| crystal | space group | theory | result |
|---|---|---|---|
| lanthanum yttrium chloride LaYCl6 | R-3 | r2SCAN meta-GGA | r2SCAN E_g w/o SOC 4.86 eV |
| SmRuAsO | P4/nmm | r2SCAN meta-GGA | main component V_zz of the EFG tensor at Ru 4.51 ×10²¹ V/m²; asymmetry parameter of the electric field gradient at Ru 0.00; magnitude of the Ru quadrupole coupling constant 50.1 MHz; highest-frequency Ru NQR line 15.0 MHz; main component V_zz of the EFG tensor at As -6.07 ×10²¹ V/m²; asymmetry parameter of the electric field gradient at As 0.00 |